Calculated properties

[r2SCAN] Tb4RhCd (F-43m): mean Tb Bader volume = 23.2 Å^3, mean Rh Bader volume = 31.1 Å^3, mean Cd Bader volume = 32.0 Å^3
[r2SCAN] V₂CAs MAX phase: mean V Bader volume = 8.6 Å^3, mean C Bader volume = 11.3 Å^3, mean As Bader volume = 18.6 Å^3
[r²SCAN+rVV10] C₁₆H₃₆Ag₂N₈O₈ (P1̄): mean Ag Bader volume = 19.9 Å^3, mean C Bader volume = 6.7 Å^3, mean O Bader volume = 17.6 Å^3, mean N Bader volume = 10.2 Å^3, mean H Bader volume = 5.2 Å^3
[r2SCAN] Mg₂Ru₂Si (P4/mbm): mean Mg Bader volume = 6.0 Å^3, mean Ru Bader volume = 26.0 Å^3, mean Si Bader volume = 16.1 Å^3
[r2SCAN] Y₄MgRuCu₂ (R3̄m): mean Y Bader volume = 17.5 Å^3, mean Mg Bader volume = 17.3 Å^3, mean Ru Bader volume = 31.5 Å^3, mean Cu Bader volume = 28.8 Å^3
[r²SCAN+U] Ca₂NiCoO₆ (I4/m): mean Ca Bader volume = 11.1 Å^3, mean Ni Bader volume = 7.0 Å^3, mean Co Bader volume = 6.6 Å^3, mean O Bader volume = 11.3 Å^3
[r2SCAN] Y2Ni2B2CN (P4mm): mean Y Bader volume = 13.0 Å^3, mean Ni Bader volume = 12.0 Å^3, mean B Bader volume = 6.6 Å^3, mean C Bader volume = 16.0 Å^3, mean N Bader volume = 14.3 Å^3
[r2SCAN] TaFeRu₂ (Fm3̄m): mean Ta Bader volume = 12.8 Å^3, mean Fe Bader volume = 10.8 Å^3, mean Ru Bader volume = 17.3 Å^3
[r2SCAN] TmCoGe (Pnma): mean Tm Bader volume = 15.0 Å^3, mean Co Bader volume = 15.4 Å^3, mean Ge Bader volume = 20.5 Å^3
[r2SCAN] ScPt₅Ga (P4/mmm): mean Sc Bader volume = 9.1 Å^3, mean Pt Bader volume = 18.7 Å^3, mean Ga Bader volume = 10.2 Å^3
[r2SCAN] AgF3 (Pnma): mean Ag Bader volume = 12.2 Å^3, mean F Bader volume = 15.4 Å^3
[r2SCAN] TlMo6Se8 (R-3): mean Tl Bader volume = 28.0 Å^3, mean Mo Bader volume = 14.3 Å^3, mean Se Bader volume = 27.5 Å^3
[r2SCAN] VCrPt14 (P4/mmm): mean V Bader volume = 8.9 Å^3, mean Cr Bader volume = 9.2 Å^3, mean Pt Bader volume = 15.9 Å^3
[r2SCAN] Y4Co7Si6 (Im-3m): mean Y Bader volume = 13.6 Å^3, mean Co Bader volume = 14.3 Å^3, mean Si Bader volume = 17.0 Å^3
[r2SCAN] Ni₃RhS₆ (R3): mean Ni Bader volume = 9.7 Å^3, mean Rh Bader volume = 13.8 Å^3, mean S Bader volume = 18.5 Å^3
[r²SCAN+rVV10] Ba₃NCl₃ (C2/m): mean Ba Bader volume = 29.9 Å^3, mean N Bader volume = 21.5 Å^3, mean Cl Bader volume = 36.9 Å^3